First-principles data

Compound; Case; Functional; Remark; Mean ICOHP of the intact back bonds to Ge before the modification (lifted surface Ge bonded to 1 H of the added atoms) [eV]; Mean ICOHP of the intact back bonds to Ge after the modification (lifted surface Ge bonded to 1 H of the added atoms) [eV]
(2×1)-reconstructed Ge(100) carrying one H on every dimer atom and 2.3 adsorbed HCl/nm²; periodic surface cell, 1.28 nm² in area; r2SCAN+rVV10; "a rebuilt layer, which a real surface needn't reach; from a provisional projection"; -4.79; -5.37